First-principles data

Q: What does r2SCAN+DMFT at 600 K, paramagnetic give for Ti4La3O12 (R-3c, No. 167) (double counting: following, kelvin: 600)?
A: The paramagnet's gap by DMFT is 0.0 eV, the mass enhancement by DMFT is 1.22, the electronic heat capacity coefficient γ by DMFT, per formula unit is 16.7 mJ/(mol K²) and the paramagnet's largest lasting local moment along one axis by DMFT is 0.15 μB.